Computed values

| Crystal | Symmetry | System | Functional | Remark | Result |
|---|---|---|---|---|---|
| rock-salt TaC | - | (001) surface plane, 9.0 Å thin film | DFT-PBE | - | D(E) averaged from about 0.2 eV below to about 0.2 eV above E$_{F}$ 0.303 states/eV per atom |
| Pt$_{2}$Ga$_{3}$ | - | (0001) slab, thickness of about 10 Å, with substitution of the outermost Ga by Al | DFT-PBE | - | D(E) averaged from about 0.2 eV below to about 0.2 eV above E$_{F}$ 0.173 states/eV per atom |
| CoCuAl$_{2}$ | P4/mmm | (110) surface plane, 6.1 Å thin film | DFT-PBE | - | D(E) averaged from about 0.2 eV below to about 0.2 eV above E$_{F}$ 0.665 states/eV per atom |
| Al$_{3}$Ni | Pm$\bar{3}$m | (111) surface plane, 13.3 Å thin film | DFT-PBE | doubtful | D(E) averaged from about 0.2 eV below to about 0.2 eV above E$_{F}$ 0.382 states/eV per atom |
| Pd$_{2}$Au$_{3}$ | - | (100) slab, slab thickness ca. 8 Å, Miller indices {211} referred to the underlying cubic lattice | DFT-PBEsol | doubtful | D(E) averaged from about 0.2 eV below to about 0.2 eV above E$_{F}$ 0.566 states/eV per atom |
| NiAl | - | (110) slab, thickness of about 8 Å, with substitution of the outermost Al by Pt | PW91 | - | D(E) averaged from about 0.2 eV below to about 0.2 eV above E$_{F}$ 0.784 states/eV per atom |
| Ni$_{3}$In$_{2}$Bi$_{2}$ | C2/m | (110) surface plane, 8.0 Å thin film | DFT-PBE | - | D(E) averaged from about 0.2 eV below to about 0.2 eV above E$_{F}$ 0.630 states/eV per atom |
| TaWMo | - | (010) slab, about 14 Å thick, orientation given in the ordered crystal's axes, with ruthenium in place of the outermost molybdenum | DFT-PBE | - | D(E) averaged from about 0.2 eV below to about 0.2 eV above E$_{F}$ 0.652 states/eV per atom |
| NbMo$_{2}$ | P$\bar{3}$m1 | (10$\bar{1}$0) surface plane, 11.6 Å thin film | DFT-PBEsol | - | D(E) averaged from about 0.2 eV below to about 0.2 eV above E$_{F}$ 0.765 states/eV per atom |
| Ta2Nb2C3 | R3m | (11-20) surface, 4.7 Å film | DFT-PBEsol | - | D(E) averaged from about 0.2 eV below to about 0.2 eV above E$_{F}$ 0.618 states/eV per atom |
| fcc Mg | - | (001) surface plane, 20.3 Å thin film | DFT-PBEsol | - | D(E) averaged from about 0.2 eV below to about 0.2 eV above E$_{F}$ 0.505 states/eV per atom |
| ScPdZnAl | F$\bar{4}$3m | (110) surface plane, 11.3 Å thin film | PW91 | - | D(E) averaged from about 0.2 eV below to about 0.2 eV above E$_{F}$ 0.536 states/eV per atom |
| L12 Fe$_{3}$Pt | - | (111) surface plane, 6.5 Å thin film | DFT (r2SCAN) | - | D(E) averaged from about 0.2 eV below to about 0.2 eV above E$_{F}$ 1.101 states/eV per atom; spin polarisation near the Fermi level -78.15 %; largest local spin magnetic moment μ$_{spin}$ 3.119 μ_B |
| TiSe | Pnma | (001) surface plane, 12.3 Å thin film | DFT (LDA) | - | D(E) averaged from about 0.2 eV below to about 0.2 eV above E$_{F}$ 1.108 states/eV per atom |
| bcc Nb | - | (111) surface plane, 6.7 Å thin film | optB88-vdW | - | D(E) averaged from about 0.2 eV below to about 0.2 eV above E$_{F}$ 0.985 states/eV per atom |
| L10 NiPd | P4/mmm | (110) surface, 9.4 Å film | DFT (r2SCAN) | - | D(E) averaged from about 0.2 eV below to about 0.2 eV above E$_{F}$ 1.178 states/eV per atom; spin polarisation near the Fermi level -74.94 %; largest local spin magnetic moment μ$_{spin}$ 1.071 μ_B |
| NbIr$_{3}$ | - | (111) slab, thickness of about 9 Å, with substitution of the outermost Ir by Rh | WC | - | D(E) averaged from about 0.2 eV below to about 0.2 eV above E$_{F}$ 0.856 states/eV per atom |
| Mg$_{3}$Lu | Pm$\bar{3}$m | (111) surface plane, 5.2 Å thin film | DFT (LDA) | - | D(E) averaged from about 0.2 eV below to about 0.2 eV above E$_{F}$ 1.193 states/eV per atom |
| ReFe$_{3}$ | P6$_{3}$/mmc | - | DFT (LDA) | - | D(E) averaged from about 0.2 eV below to about 0.2 eV above E$_{F}$ 1.018 states/eV per atom |
| GdFe$_{2}$Ge$_{2}$ | I4/mmm | (100) surface plane, 8.0 Å thin film | DFT-PBEsol | - | D(E) averaged from about 0.2 eV below to about 0.2 eV above E$_{F}$ 0.815 states/eV per atom; spin polarisation near the Fermi level -29.88 %; largest local spin magnetic moment μ$_{spin}$ 6.717 μ_B |
| Ni$_{2}$Al$_{5}$ | C2/m | - | DFT (r2SCAN) | - | D(E) averaged from about 0.2 eV below to about 0.2 eV above E$_{F}$ 0.328 states/eV per atom |
| IrCo$_{5}$ | Cmmm | (010) surface plane, 5.3 Å thin film | DFT-PBEsol | - | D(E) averaged from about 0.2 eV below to about 0.2 eV above E$_{F}$ 1.904 states/eV per atom; spin polarisation near the Fermi level -49.41 %; largest local spin magnetic moment μ$_{spin}$ 1.889 μ_B |
| Hf$_{2}$GaSi | Pmn2$_{1}$ | (100) surface plane, 3.7 Å thin film | DFT-PBE | - | D(E) averaged from about 0.2 eV below to about 0.2 eV above E$_{F}$ 1.105 states/eV per atom |
| CoNiCu | I4mm | (100) surface plane, 4.9 Å thin film | DFT (r2SCAN) | - | D(E) averaged from about 0.2 eV below to about 0.2 eV above E$_{F}$ 0.820 states/eV per atom; spin polarisation near the Fermi level -56.18 %; largest local spin magnetic moment μ$_{spin}$ 2.076 μ_B |